Relaxed structures from a DFT study of Nb on Ge's site in Ge (Fd-3m)

They can include metastable forms and reference structures, such as a clean host or a free molecule. Learned potentials proposed many of the starting structures, and made any amorphous part.

A periodic cell (Ge255Nb, net moment 1 μB), relaxed in r2SCAN:
256
Lattice="-11.352 11.352 11.352 11.352 -11.352 11.352 11.352 11.352 -11.352" pbc="T T T"
Ge 8.511 8.517 -8.507
Ge 7.091 7.11 -7.077
Ge 12.773 7.089 -7.089
Ge 9.926 9.937 -7.086
Ge 7.091 12.77 -7.088
Ge 11.352 8.515 -5.675
Ge 8.511 11.357 -5.661
Ge 5.683 14.197 -5.665
Ge 5.676 8.537 -5.646
Ge 7.09 4.258 -4.26
Ge 9.933 7.085 -4.265
Ge 7.094 9.971 -4.209
Ge 4.295 12.756 -4.24
Ge 9.921 12.778 -4.239
Ge 7.097 15.604 -4.222
Ge 8.514 2.842 -2.842
Ge 5.666 5.675 -2.844
Ge 11.359 5.672 -2.845
Ge 2.846 8.524 -2.829
Ge 8.516 8.499 -2.846
Ge 11.348 11.345 -2.837
Ge 8.513 14.18 -2.788
Ge 5.711 11.414 -2.738
Ge 7.093 1.427 -1.419
Ge 12.78 1.426 -1.42
Ge 18.445 1.424 -1.426
Ge 4.23 4.257 -1.442
Ge 9.937 4.257 -1.422
Ge 15.617 4.255 -1.426
Ge 7.089 7.09 -1.422
Ge 12.785 7.08 -1.422
Ge 4.271 9.944 -1.401
Ge 9.959 9.883 -1.433
Ge 1.442 12.764 -1.384
Ge 4.249 15.547 -1.4
Ge 7.14 12.832 -1.253
Ge 2.818 0.026 0.001
Ge 8.507 0.01 0.007
Ge 14.19 -0.001 0
Ge 19.854 0.008 0
Ge 5.659 2.844 -0.012
Ge 11.354 2.838 -0.001
Ge 17.031 2.841 -0.002
Ge 2.829 5.675 -0.005
Ge 8.512 5.673 -0.005
Ge 14.2 5.665 -0.003
Ge 0.028 8.538 0
Ge 5.685 8.511 0.008
Ge 11.37 8.487 -0.002
Ge 8.57 11.286 -0.013
Ge 2.938 11.419 0.037
Ge 0.01 14.194 0.01
Ge 2.79 17.057 -0.005
Nb 5.839 16.845 0.064
Ge 6.324 14.321 0.617
Ge 1.383 -1.382 1.411
Ge 7.101 -1.415 1.436
Ge 12.767 -1.418 1.424
Ge 18.444 -1.418 1.423
Ge 4.252 1.428 1.42
Ge 9.938 1.423 1.426
Ge 15.612 1.419 1.42
Ge 1.411 4.259 1.418
Ge 7.088 4.257 1.413
Ge 12.776 4.253 1.42
Ge -1.404 7.111 1.416
Ge 4.256 7.089 1.413
Ge 9.933 7.086 1.418
Ge 7.104 9.926 1.428
Ge 12.775 9.92 1.416
Ge 1.465 9.973 1.418
Ge 9.927 12.721 1.432
Ge -1.415 12.765 1.417
Ge 1.439 15.595 1.438
Ge -1.42 18.448 1.425
Ge 4.429 12.85 1.451
Ge 4.204 18.481 1.503
Ge 8.239 14.105 2.564
Ge -0.024 0.023 2.849
Ge 5.675 0.012 2.84
Ge 11.354 0.001 2.848
Ge 17.022 -0.003 2.844
Ge 2.83 2.843 2.841
Ge 8.512 2.841 2.838
Ge 14.194 2.836 2.841
Ge 19.854 2.842 2.841
Ge -0.01 5.672 2.841
Ge 5.671 5.673 2.839
Ge 11.352 5.67 2.835
Ge -2.835 8.516 2.837
Ge 2.833 8.501 2.836
Ge 8.514 8.501 2.839
Ge 11.362 11.332 2.84
Ge 0.013 11.356 2.838
Ge -2.834 14.188 2.834
Ge 2.887 14.178 2.841
Ge 0.007 17.025 2.836
Ge 2.786 -2.763 2.868
Ge 5.663 11.297 2.885
Ge 12.765 7.096 4.25
Ge 1.436 12.775 4.249
Ge 4.294 15.632 4.226
Ge 4.263 -1.395 4.273
Ge 9.928 -1.422 4.254
Ge 15.602 -1.428 4.262
Ge 1.41 1.428 4.264
Ge 7.099 1.425 4.263
Ge 12.782 1.419 4.269
Ge -1.428 4.253 4.263
Ge 4.253 4.256 4.262
Ge 9.937 4.257 4.263
Ge 15.614 4.255 4.261
Ge -4.256 7.096 4.258
Ge 1.415 7.084 4.253
Ge 7.096 7.086 4.26
Ge -1.414 9.934 4.254
Ge 4.244 9.889 4.278
Ge 9.931 9.924 4.257
Ge 7.105 12.724 4.252
Ge -1.416 15.606 4.253
Ge 5.683 14.173 5.648
Ge 5.676 -2.843 5.664
Ge 11.345 -2.842 5.671
Ge 2.831 0.012 5.685
Ge 8.52 0.001 5.679
Ge 14.199 -0.004 5.691
Ge -0.01 2.84 5.69
Ge 5.674 2.839 5.681
Ge 11.359 2.837 5.686
Ge -2.851 5.668 5.685
Ge 2.833 5.673 5.684
Ge 8.512 5.669 5.681
Ge 14.185 5.679 5.664
Ge 0.008 8.515 5.672
Ge 5.674 8.491 5.691
Ge 11.346 8.509 5.674
Ge 2.84 11.344 5.674
Ge 8.513 11.334 5.686
Ge -2.83 11.363 5.667
Ge 0.013 14.192 5.668
Ge -2.838 17.022 5.67
Ge 2.865 17.026 5.664
Ge 4.26 -4.252 7.093
Ge 9.916 -4.28 7.058
Ge 15.597 -4.254 7.093
Ge 1.419 -1.419 7.097
Ge 7.094 -1.421 7.088
Ge 12.772 -1.425 7.098
Ge 4.255 1.424 7.103
Ge 9.942 1.418 7.107
Ge 1.414 4.255 7.105
Ge 7.095 4.253 7.103
Ge 12.775 4.277 7.104
Ge -1.395 7.068 7.083
Ge 4.257 7.081 7.107
Ge 9.928 7.095 7.098
Ge 1.422 9.932 7.098
Ge 7.089 9.921 7.099
Ge 12.751 9.949 7.083
Ge -4.272 9.953 7.08
Ge -1.414 12.78 7.09
Ge 4.262 12.77 7.082
Ge 9.92 12.779 7.078
Ge 1.431 15.612 7.083
Ge 7.086 15.603 7.072
Ge 5.682 -5.679 8.502
Ge 11.34 -5.672 8.496
Ge 2.84 -2.839 8.514
Ge 8.516 -2.848 8.495
Ge 5.676 -0.002 8.514
Ge 11.369 0 8.525
Ge 2.832 2.835 8.524
Ge 8.516 2.835 8.521
Ge 14.184 2.805 8.495
Ge -5.708 5.724 8.472
Ge 0.004 5.67 8.54
Ge 5.674 5.667 8.526
Ge 11.345 5.68 8.525
Ge 2.842 8.514 8.517
Ge 8.506 8.509 8.52
Ge 14.165 8.536 8.503
Ge -2.761 8.576 8.454
Ge -5.682 11.364 8.517
Ge 0.01 11.364 8.508
Ge 5.675 11.353 8.51
Ge 2.846 14.19 8.504
Ge -4.241 7.207 9.846
Ge 12.755 -9.917 9.922
Ge 9.926 -7.088 9.923
Ge 7.096 -4.256 9.925
Ge 12.769 -4.254 9.924
Ge 4.256 -1.418 9.934
Ge 9.937 -1.426 9.926
Ge 1.408 1.416 9.937
Ge 7.094 1.418 9.938
Ge 4.252 4.254 9.942
Ge 9.934 4.253 9.944
Ge 1.425 7.1 9.939
Ge 7.092 7.09 9.942
Ge 12.747 7.132 9.928
Ge 4.26 9.935 9.934
Ge 9.916 9.947 9.925
Ge -7.132 9.957 9.922
Ge -1.434 4.27 9.965
Ge -1.397 9.96 9.954
Ge 11.339 -8.504 11.348
Ge 8.521 -5.663 11.349
Ge 5.677 -2.84 11.348
Ge 8.517 -0.006 11.347
Ge -5.698 8.567 11.346
Ge 2.834 -0.002 11.352
Ge -0.02 2.815 11.366
Ge 5.674 2.839 11.359
Ge -2.932 5.57 11.434
Ge 2.831 5.671 11.36
Ge 8.514 5.675 11.36
Ge -0.003 8.508 11.356
Ge 5.672 8.513 11.357
Ge 11.328 8.535 11.355
Ge -1.461 7.079 12.73
Ge 9.918 -9.92 12.769
Ge 7.098 -7.086 12.769
Ge 4.261 -4.261 12.768
Ge 7.094 -1.42 12.769
Ge 4.248 1.423 12.77
Ge 1.399 4.251 12.765
Ge 7.092 4.261 12.781
Ge 4.251 7.093 12.775
Ge -5.581 5.58 14.09
Ge 5.677 -5.675 14.191
Ge 2.842 -2.843 14.185
Ge 5.674 0.006 14.182
Ge 2.826 2.842 14.187
Ge -0.058 5.654 14.162
Ge 5.673 5.685 14.203
Ge -2.84 8.497 14.192
Ge 2.821 8.502 14.193
Ge -1.602 4.197 15.427
Ge 4.247 -1.405 15.598
Ge 1.4 1.425 15.601
Ge 7.09 1.424 15.604
Ge 4.246 4.26 15.608
Ge -4.299 7.077 15.569
Ge 1.38 7.075 15.591
Ge -0.101 2.851 16.929
Ge 5.673 -2.822 17.01
Ge 2.826 0.012 17.021
Ge 5.67 2.842 17.024
Ge -2.866 5.656 16.97
Ge 2.817 5.68 17.017
Ge 4.226 -4.218 18.42
Ge 4.246 1.425 18.441
Ge 1.357 4.254 18.386
Ge 2.798 2.847 19.828
Ge -0.014 0.016 19.857
Ge -2.846 2.845 19.854

A periodic cell (Ge255Nb, net moment 1 μB), relaxed in HSE06:
256
Lattice="-11.372 11.372 11.372 11.372 -11.372 11.372 11.372 11.372 -11.372" pbc="T T T"
Ge 8.528 8.528 -8.527
Ge 14.214 8.528 -8.528
Ge 7.106 7.107 -7.107
Ge 12.786 7.11 -7.109
Ge 9.947 9.953 -7.108
Ge 7.107 12.795 -7.109
Ge 8.527 5.686 -5.686
Ge 14.203 5.688 -5.688
Ge 5.687 8.53 -5.686
Ge 11.366 8.531 -5.687
Ge 8.527 11.374 -5.686
Ge 5.687 14.218 -5.687
Ge 7.107 4.265 -4.264
Ge 12.787 4.265 -4.264
Ge 4.267 7.109 -4.264
Ge 9.947 7.109 -4.264
Ge 15.6 7.131 -4.26
Ge 7.107 9.952 -4.264
Ge 12.776 9.964 -4.267
Ge 4.269 12.799 -4.263
Ge 2.847 2.843 -2.842
Ge 8.527 2.843 -2.843
Ge 14.203 2.841 -2.84
Ge 5.686 5.686 -2.843
Ge 11.366 5.686 -2.842
Ge 16.991 5.729 -2.799
Ge 2.848 8.531 -2.842
Ge 8.527 8.53 -2.843
Ge 14.186 8.549 -2.84
Ge 5.687 11.374 -2.842
Ge 2.843 14.216 -2.843
Ge 1.431 1.419 -1.418
Ge 7.106 1.422 -1.422
Ge 12.786 1.419 -1.419
Ge 18.473 1.412 -1.411
Ge 4.267 4.265 -1.42
Ge 9.947 4.264 -1.42
Ge 15.6 4.269 -1.397
Ge 1.427 7.11 -1.419
Ge 7.107 7.107 -1.422
Ge 12.783 7.11 -1.418
Ge 4.267 9.953 -1.42
Ge 9.946 9.953 -1.42
Ge 1.42 12.794 -1.422
Ge 7.106 12.795 -1.419
Ge 4.263 15.637 -1.42
Ge 1.421 18.479 -1.422
Ge 2.848 -0.003 0.003
Ge 8.528 0.001 -0.001
Ge 14.214 0.001 -0.001
Ge 19.904 -0.006 0.007
Ge 0.028 2.841 0.021
Ge 5.687 2.843 0.002
Ge 11.366 2.842 0.003
Ge 17.052 2.85 -0.001
Ge 2.848 5.687 0.003
Ge 8.527 5.686 0.002
Ge 14.186 5.689 0.021
Ge 0 8.528 -0.001
Ge 5.686 8.528 -0.001
Ge 11.365 8.532 0.003
Ge 2.842 11.372 0
Ge 8.527 11.374 0.002
Ge 5.684 14.216 0.002
Ge 2.84 17.058 0
Ge 0 19.901 0.001
Ge 1.422 -1.422 1.422
Ge 7.106 -1.419 1.419
Ge 12.794 -1.421 1.421
Ge 18.477 -1.424 1.425
Ge -1.418 1.423 1.422
Ge 4.267 1.421 1.424
Ge 9.947 1.421 1.424
Ge 15.635 1.423 1.42
Ge 1.438 4.267 1.436
Ge 7.107 4.265 1.424
Ge 12.776 4.262 1.436
Ge -1.422 7.106 1.42
Ge 4.267 7.108 1.424
Ge 9.946 7.108 1.424
Ge 15.632 7.106 1.422
Ge 7.108 9.948 1.419
Ge 1.42 9.95 1.421
Ge 4.26 12.796 1.422
Ge 1.404 15.639 1.408
Ge 4.263 18.478 1.424
Ge 8.532 -2.837 2.837
Ge 14.22 -2.84 2.84
Ge 0 -0.001 2.844
Ge 5.686 -0.002 2.846
Ge 11.372 0 2.843
Ge 17.058 0.003 2.842
Ge -2.842 2.844 2.842
Ge 8.527 2.843 2.846
Ge 14.212 2.843 2.843
Ge 0.001 5.686 2.843
Ge 5.687 5.687 2.846
Ge 17.056 5.685 2.842
Ge 2.842 8.529 2.843
Ge 8.527 8.531 2.846
Ge -0.007 11.369 2.84
Ge 5.682 11.366 2.837
Ge 2.814 14.212 2.823
Ge -0.006 17.059 2.841
Ge 5.68 17.052 2.845
Ge 2.852 2.842 2.852
Ge 11.361 5.687 2.852
Ge 4.228 15.632 4.241
Ge 7.101 -4.255 4.255
Ge 12.803 -4.262 4.262
Ge 4.263 -1.423 4.266
Ge 9.953 -1.422 4.267
Ge 15.639 -1.419 4.264
Ge 1.421 1.422 4.265
Ge 7.107 1.42 4.267
Ge 12.793 1.422 4.265
Ge -1.421 4.265 4.264
Ge 4.269 4.265 4.271
Ge 9.944 4.264 4.271
Ge 15.635 4.264 4.264
Ge 1.421 7.107 4.265
Ge 7.106 7.109 4.267
Ge 12.792 7.107 4.265
Ge -1.426 9.948 4.264
Ge 4.26 9.951 4.267
Ge 9.95 9.952 4.266
Ge -4.265 12.794 4.265
Ge 1.411 12.791 4.262
Ge 7.112 12.784 4.255
Ge -1.425 15.637 4.264
Ge 8.595 -5.643 5.643
Ge 5.619 14.172 5.643
Ge 14.219 -5.686 5.686
Ge 5.681 -2.845 5.693
Ge 11.4 -2.823 5.684
Ge 2.84 0 5.687
Ge 8.529 -0.002 5.687
Ge 14.224 0.009 5.685
Ge -0.001 2.844 5.686
Ge 5.687 2.841 5.689
Ge 11.371 2.843 5.687
Ge -2.846 5.683 5.685
Ge 2.843 5.686 5.687
Ge 8.526 5.688 5.689
Ge 14.215 5.685 5.686
Ge -5.685 8.527 5.686
Ge -0.01 8.52 5.685
Ge 5.684 8.531 5.687
Ge 11.373 8.529 5.687
Ge -2.845 11.371 5.686
Ge 2.814 11.352 5.684
Ge 8.533 11.374 5.693
Ge -5.686 14.215 5.686
Ge -0.006 14.215 5.686
Nb 7.107 -7.107 7.108
Ge 12.799 -7.107 7.108
Ge 9.986 -4.241 7.104
Ge 7.107 -1.423 7.108
Ge 12.81 -1.408 7.11
Ge -1.427 1.427 7.107
Ge 4.263 1.42 7.108
Ge 9.951 1.42 7.108
Ge -4.265 4.265 7.108
Ge 1.421 4.264 7.108
Ge 7.107 4.265 7.108
Ge 12.793 4.265 7.108
Ge -7.103 7.102 7.107
Ge -1.428 7.102 7.109
Ge 4.263 7.109 7.108
Ge 9.951 7.109 7.108
Ge -4.265 9.949 7.108
Ge 1.404 9.937 7.11
Ge 7.107 9.952 7.108
Ge -7.105 12.792 7.108
Ge -1.425 12.792 7.108
Ge 4.228 12.77 7.103
Ge 11.382 -5.684 8.532
Ge 8.533 -2.845 8.523
Ge -0.01 0.009 8.531
Ge 5.684 -0.002 8.529
Ge 11.373 0 8.529
Ge -2.846 2.846 8.531
Ge 2.843 2.843 8.529
Ge 8.526 2.841 8.526
Ge -5.685 5.683 8.531
Ge -0.001 5.685 8.529
Ge 5.687 5.688 8.527
Ge 11.371 5.686 8.529
Ge -8.52 8.52 8.531
Ge -2.845 8.527 8.53
Ge 2.84 8.529 8.529
Ge 8.529 8.531 8.529
Ge -5.685 11.371 8.53
Ge -0.006 11.37 8.53
Ge 5.681 11.374 8.523
Ge 8.595 -8.572 8.573
Ge 4.26 -1.422 9.949
Ge 9.95 -1.423 9.949
Ge 7.106 1.42 9.949
Ge 4.269 4.264 9.945
Ge 9.944 4.265 9.945
Ge 7.107 7.109 9.949
Ge 4.263 9.952 9.949
Ge 9.953 9.951 9.949
Ge 9.986 -7.112 9.975
Ge 7.112 -4.255 9.961
Ge 1.421 1.422 9.95
Ge -1.421 4.264 9.952
Ge -4.265 7.106 9.953
Ge 1.421 7.107 9.95
Ge -7.105 9.948 9.952
Ge -1.425 9.949 9.952
Ge 8.533 -5.692 11.371
Ge 5.682 -2.837 11.379
Ge 2.842 0 11.373
Ge 8.527 -0.002 11.37
Ge 0.001 2.843 11.372
Ge 5.687 2.843 11.37
Ge 11.361 2.842 11.363
Ge -2.843 5.685 11.374
Ge 2.852 5.687 11.363
Ge 8.527 5.687 11.37
Ge -5.686 8.527 11.374
Ge 0 8.53 11.372
Ge 5.686 8.531 11.37
Ge 7.107 -7.107 12.792
Ge 1.42 -1.421 12.794
Ge 7.108 -1.419 12.797
Ge -1.422 1.423 12.796
Ge 4.267 1.421 12.792
Ge 9.946 1.421 12.791
Ge -4.265 4.265 12.795
Ge 1.438 4.262 12.78
Ge 7.107 4.265 12.792
Ge -1.419 7.106 12.794
Ge 4.267 7.108 12.791
Ge 9.947 7.108 12.792
Ge 2.842 -2.842 14.216
Ge 8.527 -2.845 14.214
Ge 0 0.001 14.216
Ge 5.686 0.001 14.217
Ge -2.839 2.849 14.217
Ge 2.848 2.842 14.213
Ge 8.527 2.843 14.214
Ge 0.028 5.689 14.195
Ge 5.687 5.686 14.214
Ge 7.106 -4.266 15.635
Ge 4.267 -1.423 15.636
Ge 1.427 1.419 15.635
Ge -1.386 4.269 15.613
Ge 4.267 4.264 15.636
Ge 2.848 -0.002 17.057
Ge 0.01 2.841 17.056
Ge 1.438 -1.435 18.477
Ge -1.387 1.398 18.484
Ge 0.027 -0.02 19.904

A periodic cell (Ge255Nb, charge -1, net moment 2 μB), relaxed in HSE06:
256
Lattice="-11.372 11.372 11.372 11.372 -11.372 11.372 11.372 11.372 -11.372" pbc="T T T"
Ge 7.108 7.107 -7.106
Ge 12.771 7.13 -7.105
Ge 9.94 9.961 -7.107
Ge 8.531 5.686 -5.687
Ge 14.193 5.708 -5.703
Ge 5.686 8.529 -5.686
Ge 11.357 8.545 -5.687
Ge 8.522 11.379 -5.685
Ge 5.685 14.215 -5.686
Ge 12.801 4.265 -4.265
Ge 9.951 7.108 -4.264
Ge 15.636 7.1 -4.265
Ge 7.106 9.952 -4.264
Ge 4.267 12.796 -4.263
Ge 7.104 15.634 -4.262
Ge 8.531 2.843 -2.844
Ge 14.194 2.826 -2.823
Ge 5.685 5.68 -2.849
Ge 11.376 5.683 -2.847
Ge 2.844 8.531 -2.843
Ge 8.529 8.528 -2.845
Ge 5.686 11.373 -2.841
Ge 2.843 14.216 -2.841
Ge 1.42 1.421 -1.421
Ge 7.108 1.423 -1.422
Ge 12.772 1.425 -1.401
Ge 4.263 4.264 -1.422
Ge 9.951 4.265 -1.421
Ge 15.637 4.265 -1.43
Ge 1.422 7.109 -1.421
Ge 7.107 7.098 -1.431
Ge 12.795 7.106 -1.423
Ge 4.263 9.951 -1.421
Ge 9.951 9.95 -1.423
Ge 1.421 12.793 -1.421
Ge 7.106 12.794 -1.417
Ge 4.264 15.636 -1.418
Ge 2.842 0.002 -0.001
Ge 8.527 0 0.001
Ge 14.212 -0.002 0
Ge 19.897 0.004 -0.004
Ge 0.015 2.844 0.015
Ge 5.686 2.843 0
Ge 11.357 2.843 0.015
Ge 17.057 2.843 -0.007
Ge 2.844 5.687 0.001
Ge 8.529 5.685 -0.001
Ge 14.218 5.683 -0.004
Ge 0.002 8.532 0.002
Ge 5.686 8.514 -0.015
Ge 11.374 8.527 -0.002
Ge 2.846 11.376 0.004
Ge 8.531 11.37 0
Ge 5.685 14.215 0.006
Ge 2.84 17.061 -0.001
Ge 1.42 -1.42 1.421
Ge 7.108 -1.422 1.421
Ge 12.793 -1.422 1.423
Ge 18.48 -1.421 1.421
Ge -1.422 1.421 1.42
Ge 4.265 1.421 1.422
Ge 9.94 1.422 1.431
Ge 15.636 1.422 1.417
Ge 1.431 4.265 1.432
Ge 7.106 4.266 1.422
Ge 12.793 4.265 1.42
Ge -1.421 7.109 1.423
Ge 4.264 7.109 1.421
Ge 9.951 7.106 1.421
Ge 7.104 9.929 1.4
Ge 1.423 9.953 1.423
Ge -1.421 12.793 1.421
Ge 4.265 12.794 1.43
Ge 1.399 15.634 1.4
Ge 2.84 -2.842 2.841
Ge 8.525 -2.847 2.846
Ge 14.214 -2.844 2.844
Ge 19.899 -2.841 2.843
Ge -0.002 0.002 2.843
Ge 5.685 -0.002 2.844
Ge 11.37 0 2.844
Ge 17.057 0.001 2.84
Ge 2.849 2.843 2.85
Ge 8.522 2.844 2.849
Ge 14.215 2.842 2.84
Ge 0.001 5.687 2.845
Ge 5.686 5.689 2.844
Ge 11.373 5.685 2.843
Ge -2.843 8.531 2.845
Ge 2.846 8.534 2.847
Ge 8.531 8.529 2.841
Ge 0.004 11.376 2.846
Ge 5.703 11.351 2.822
Ge -2.841 14.216 2.843
Ge 2.822 14.233 2.821
Ge -0.001 17.061 2.84
Ge 7.153 12.749 4.219
Ge 4.219 15.682 4.219
Ge 12.792 -4.264 4.264
Ge 4.264 -1.425 4.265
Ge 9.95 -1.422 4.264
Ge 15.637 -1.421 4.263
Ge 1.422 1.421 4.266
Ge 7.104 1.42 4.267
Ge 12.794 1.423 4.264
Ge 18.476 1.425 4.262
Ge -1.423 4.264 4.264
Ge 4.267 4.267 4.268
Ge 9.949 4.266 4.265
Ge 15.639 4.262 4.262
Ge 1.421 7.109 4.264
Ge 7.107 7.112 4.265
Ge 12.803 7.098 4.265
Ge 9.972 9.929 4.267
Ge -1.421 9.951 4.264
Ge 4.264 9.959 4.265
Ge -4.263 12.797 4.267
Ge 1.429 12.794 4.264
Ge -1.418 15.637 4.265
Ge 8.549 -5.665 5.703
Ge 14.212 -5.687 5.687
Ge 5.685 -2.849 5.686
Ge 11.387 -2.828 5.686
Ge 2.843 -0.002 5.685
Ge 8.528 -0.002 5.687
Ge 14.221 0.006 5.685
Ge -0.001 2.844 5.686
Ge 5.685 2.843 5.686
Ge 11.371 2.843 5.686
Ge -2.85 5.68 5.685
Ge 2.843 5.689 5.687
Ge 8.528 5.689 5.685
Ge 14.221 5.68 5.687
Ge -5.686 8.529 5.686
Ge -0.015 8.515 5.687
Ge 5.686 8.536 5.686
Ge 11.387 8.514 5.685
Ge -2.841 11.373 5.687
Ge 2.822 11.352 5.703
Ge 8.549 11.351 5.669
Ge -5.686 14.215 5.686
Ge 0.006 14.216 5.686
Nb 5.686 14.216 5.685
Ge 12.789 -7.108 7.107
Ge 15.635 -4.265 7.106
Ge 9.972 -4.243 7.105
Ge 1.421 -1.422 7.108
Ge 7.106 -1.425 7.107
Ge 12.803 -1.412 7.107
Ge -1.423 1.423 7.109
Ge 4.267 1.42 7.105
Ge 9.949 1.421 7.106
Ge 1.422 4.266 7.107
Ge 7.104 4.267 7.105
Ge 12.794 4.263 7.108
Ge -7.107 7.107 7.108
Ge -1.432 7.098 7.107
Ge 4.265 7.112 7.107
Ge 9.95 7.109 7.108
Ge 1.4 9.93 7.104
Ge -4.264 9.952 7.106
Ge 7.107 9.959 7.107
Ge -1.417 12.795 7.107
Ge 9.942 12.794 7.107
Ge -4.263 15.634 7.105
Ge 7.152 -7.062 7.153
Ge 4.22 12.749 7.152
Ge 8.55 -8.511 8.55
Ge 14.212 -8.528 8.529
Ge 5.703 -5.664 8.55
Ge 11.372 -5.683 8.531
Ge 2.846 -2.847 8.525
Ge 8.531 -2.842 8.531
Ge 0.001 0 8.528
Ge 5.686 -0.002 8.528
Ge 11.373 0.002 8.529
Ge -2.844 2.843 8.532
Ge 2.849 2.844 8.523
Ge 8.522 2.843 8.522
Ge -5.687 5.686 8.532
Ge -0.002 5.685 8.529
Ge 5.685 5.689 8.529
Ge 11.37 5.687 8.527
Ge -2.845 8.528 8.529
Ge 2.84 8.529 8.531
Ge 8.525 8.533 8.526
Ge -5.686 11.378 8.523
Ge -0.001 11.37 8.531
Ge 5.669 11.352 8.55
Ge 1.431 1.422 9.941
Ge 7.106 1.421 9.95
Ge 4.265 4.266 9.95
Ge 9.94 4.265 9.94
Ge 12.792 7.108 9.949
Ge -7.108 9.96 9.941
Ge 9.948 9.953 9.949
Ge 7.107 12.794 9.942
Ge 9.972 -7.11 9.972
Ge 7.104 -4.243 9.972
Ge 4.263 -1.422 9.951
Ge 9.951 -1.42 9.951
Ge -1.422 4.265 9.951
Ge -4.264 7.108 9.951
Ge 1.42 7.107 9.951
Ge 7.108 7.109 9.951
Ge 4.267 9.929 9.972
Ge -1.423 9.95 9.951
Ge 8.531 -5.683 11.373
Ge 5.686 -2.827 11.387
Ge 2.844 0 11.371
Ge 8.529 0.002 11.373
Ge 0.015 2.843 11.357
Ge 5.686 2.843 11.372
Ge 11.357 2.844 11.357
Ge -2.847 5.683 11.376
Ge 2.842 5.685 11.374
Ge 8.527 5.687 11.37
Ge -5.687 8.544 11.357
Ge -0.002 8.528 11.374
Ge 5.685 8.514 11.387
Ge 11.369 8.531 11.37
Ge 7.107 -7.108 12.789
Ge 4.264 -4.264 12.792
Ge 1.422 -1.422 12.793
Ge 7.107 -1.411 12.803
Ge -1.4 1.425 12.772
Ge 4.263 1.423 12.794
Ge -4.265 4.264 12.801
Ge 1.42 4.265 12.794
Ge 7.108 4.264 12.794
Ge -7.105 7.129 12.772
Ge -1.423 7.106 12.795
Ge 4.264 7.098 12.803
Ge 9.949 7.109 12.793
Ge 8.528 -8.528 14.212
Ge 5.686 -5.686 14.212
Ge 2.844 -2.844 14.215
Ge 0 -0.002 14.213
Ge 5.685 0.007 14.221
Ge -2.822 2.826 14.194
Ge 2.84 2.842 14.216
Ge -5.703 5.707 14.194
Ge -0.005 5.683 14.219
Ge 5.686 5.68 14.221
Ge 7.106 -4.265 15.636
Ge 4.263 -1.421 15.638
Ge 1.417 1.422 15.637
Ge -1.43 4.265 15.637
Ge 4.262 4.262 15.639
Ge -4.265 7.1 15.637
Ge 2.84 0.001 17.057
Ge -0.007 2.843 17.058
Ge 1.42 -1.421 18.48
Ge 4.262 1.424 18.477
Ge 2.842 -2.841 19.899
Ge -0.004 0.004 19.898
